Calculated properties

formula & symmetry & system & method & (001) out-of-plane strain [%] \\
\hline
NbHf$_2$AlO$_8$ & I$\bar{4}$m2, No. 119 & (001) in-plane biaxial strain of -2.4% & HSE06 & 1.824 \\
Mo$_3$NbTa$_2$ & I4/mmm, No. 139 & (001) in-plane biaxial strain of -1.5% & r2SCAN & 1.214 \\
Ta$_{4}$Os$_{2}$NiPdSn$_{4}$ & I$\bar{4}$, tetragonal & -1.5% biaxial strain in the (001) plane & HSE06 & 1.460 \\
FeCo2Ga4 & I4/mmm & -2.4% biaxial strain in the (001) plane & PBEsol & 3.247 \\
Sn$_5$MgO$_6$ & P4mm, No. 99 & (001) in-plane biaxial strain of +2% & r2SCAN+D3(BJ) & -1.883 \\
FeCoPd6 & P4/mmm & -1.5% biaxial strain in the (001) plane & PBEsol & 1.966 \\
Ru$_4$RhHf$_5$ & P4/mmm, No. 123 & (001) in-plane biaxial strain of -1% & r2SCAN & 0.692 \\
ZrSc$_2$Cd & P4/mmm, No. 123 & (001) in-plane biaxial strain of +2.25% & r2SCAN & -2.894 \\
ZnCu$_6$Ni & P4/mmm, No. 123 & (001) in-plane biaxial strain of -0.75% & r2SCAN & 1.101 \\
Al$_5$Co$_4$Mo & P4/mmm, No. 123 & (001) in-plane biaxial strain of -2.4% & r2SCAN & 3.924 \\
Al3Mo2Cu & P4/mmm & +2% biaxial strain in the (001) plane & r2SCAN & -1.227 \\
Zn$_5$RuSc & P4/mmm, No. 123 & (001) in-plane biaxial strain of -2.4% & r2SCAN & 3.458 \\
Li$_2$CN$_2$ & I4/mmm, No. 139 & (001) in-plane biaxial strain of +0.5% & PBEsol & -0.316 \\
CoIr$_9$Ru$_2$ & P4/mmm, No. 123 & (001) in-plane biaxial strain of -1.2% & PBEsol & 0.973 \\
HfNi2Al5 & I4/mmm & -1.5% biaxial strain in the (001) plane & r2SCAN & 1.098 \\
HfSi$_5$N$_8$ & I$\bar{4}$, No. 82 & (001) in-plane biaxial strain of +1% & HSE06 & -1.352 \\